SrAlSi (I4₁md, No. 109)
functional: DFT (PBEsol)
volume: 24 Å³ per atom

TiTa₂Nb₃ (P4/mmm, No. 123), +1.5% uniaxial strain along [110]
functional: CHGNet 0.3.0 (machine-learned potential)
lowest optical phonon frequency at Γ (imaginary shown as negative): 31.27 1/cm

NiAu (P4/nmm, No. 129)
functional: r2SCAN+rVV10
density of electronic states g(E) within roughly 0.2 eV on either side of the Fermi level: 0.707 states/eV per atom
Fermi velocity averaged over the Fermi surface: 3.413 10⁵ m/s
spin polarisation near the Fermi level: -62.88 %
maximum local spin moment: 0.738 μ_B

GaB₂N₂P (I4̄m2, No. 119)
functional: DFT (PBEsol)
bulk modulus: 214 GPa

IrGaAl2 (Cmcm), on the lattice of CoGaAl2
functional: DFT (r2SCAN)
electron-phonon interaction constant lambda: 0.388
mean free path le of conduction electrons at 300 K: 9.458 nm

Mo₃RhPt₂ (P4/mmm, No. 123), on the lattice of Ta3RhPt2
functional: hybrid DFT (HSE06)
calculated band gap: 0.0 eV

Cu₂CdSnTe₄ (I4̄2m, No. 121), +1.6% uniaxial strain along [001], other dimensions held
functional: DFT (r2SCAN)
strain energy: 1.561 meV/atom
tension-positive uniaxial stress: 1.034 GPa

ZrTiO4 (C2), +3% biaxial strain in the (001) plane
functional: DFT (PBEsol)
remark: doubtful: two programs disagree under PBEsol
mean phonon thermal conductivity κph at a temperature of 300 K: 4.389 W/(m·K)
average lattice thermal conductivity of the isotopically pure crystal at 300 K: 4.405 W/(m·K)

Li₂LaYSe₄ (P2/m, No. 10)
functional: DFT (PBEsol)
mh* (harmonic average over directions): 0.671 mₑ
G_Hill: 23.88 GPa
modulus of elasticity (Hill average): 60.37 GPa
Poisson's ratio from the Hill-averaged bulk and shear moduli: 0.264
longitudinal acoustic velocity (polycrystalline average): 3.896 km s⁻¹

TlCoF₆ (R3̄, No. 148)
functional: PBEsol+DMFT
maximum long-time d-shell magnetic moment in the paramagnetic phase: 3.807 μ_B
largest equal-time local magnetic moment of any d shell: 3.830 μ_B

ScNi₂Si₂ (Fmmm, No. 69)
functional: DFT (PBEsol)
length of lattice vector a: 5.332 Å
lattice parameter b: 5.340 Å
cell length c: 9.526 Å
calculated density: 5.351 g/cm^3
mean NN distance: 2.382 Å
mean Sc–neighbor distance (16 nearest neighbors): 2.972 Å

FeMn₃B₂ (Fmm2, No. 42), +1% biaxial strain in the (001) plane
functional: rMS-RPBEl
volume: 9 Å³ per atom

NaCuF₆ (R3̄m, No. 166), at 1.5 GPa
functional: M06
calculated lowest direct bandgap: 3.172 eV

MgLaCuZn (F4̄3m, No. 216)
functional: DFT (r2SCAN)
density of electronic states g(E) within roughly 0.2 eV on either side of the Fermi level: 0.495 states/eV per atom
Fermi velocity averaged over the Fermi surface: 4.581 10⁵ m/s
polarization-averaged intraband plasma energy: 3.436 eV
ρ × λ (directional average): 20.70 10⁻¹⁶ Ω m²

barium zinc oxide (BaZnO₂) (Cmcm, No. 63), +2% biaxial strain in the (010) plane, other dimensions held
functional: DFT (r2SCAN)
low-frequency dielectric constant: 20

FrAgCu₂Se₂ (C2/m, No. 12), +1% biaxial strain in the (010) plane
functional: DFT (PBEsol)
lowest optical phonon frequency at Γ (imaginary shown as negative): 40.36 1/cm
orientationally averaged electronic relative permittivity εr,∞: 5.448
n_avg (long-wavelength limit, mean over directions): 2.334